Calculated properties

r2SCAN run on Y₃In₂Al₄ in C2/m finished: electric field gradient (EFG) Vzz at indium nuclei = 6.66 ×10²¹ V/m², electric field gradient asymmetry η at the indium nucleus = 0.02, size of the In NMR quadrupolar coupling CQ = 124 MHz, highest NQR transition frequency for In = 20.7 MHz
r2SCAN run on EuIrGe₃ in I4mm finished: size of the spin moment per europium atom with spin-orbit interaction included = 6.71 Bohr magnetons
r2SCAN run on Y4GeSiS2 in I-4m2 finished: reflectance at 450 nm = 35 %, reflectance at 550 nm = 35 %, reflectance at 633 nm = 37 %, reflectance at 650 nm = 38 %
r2SCAN run on Ti₂InC in R3m finished: electric field gradient (EFG) Vzz at indium nuclei = -22.5 ×10²¹ V/m², electric field gradient asymmetry η at the indium nucleus = 0.00, size of the In NMR quadrupolar coupling CQ = 421 MHz, highest NQR transition frequency for In = 70.1 MHz, electric field gradient (EFG) Vzz at carbon nuclei = 0.31 ×10²¹ V/m², electric field gradient asymmetry η at the carbon nucleus = 0.00